| crystal | system | theory | remark | Ea (from the adsorbed state) [eV] | E(TS) − E(separated reactants) [eV] | backward barrier from the surface-bound products [eV] |
|---|---|---|---|---|---|---|
| α-cristobalite SiO2(101) with 4.9 × 10¹⁴ NH2 cm⁻² | etch step (*O)3Si(NH2) + HF(g) + HF(g) → (*O)2SiF(NH2) + *OH + HF(g) (HF breaking the Si-O back bond, with a second HF as the proton's relay), 1.63 nm² supercell | rev-vdW-DF2//r2SCAN+rVV10 | r2SCAN+rVV10 missed its lab check on barriers; a higher saddle may lie on the way; the surface is metastable, as it has a lower form | 1.52 | 0.13 | 0.22 |